Simulation summary

compound, space group, case, theory, ionisation energy [eV]
(112̄0) lead monoselenide surface, "P6₃/mmc, #194", 4.2 Å slab, sX-LDA, 5.28
(112̄0) AlZnPS surface, "R3m, #160", 9.6 Å slab, DFT (r2SCAN), 6.05
(100) Al₂GaN₃ surface, "C2/m, #12", 12.3 Å slab, hybrid DFT (HSE06), 5.24
ReMoS₄, "Cm, #8", "2D sheet, 1-layer slab", rVV10, 4.86